| formula | case | method | remark | energy of the transition state less that on the clean surface, both relative to the gas [eV] |
|---|---|---|---|---|
| decomposition CH3OH* → CH3* + OH* at 1.6 (EtCp) nm⁻² precoverage on Ir(211) | 1.82 nm² surface supercell | rev-vdW-DF2 | this method missed its lab check on clean surfaces' barriers; the clean surface's cell may differ in width | 0.06 |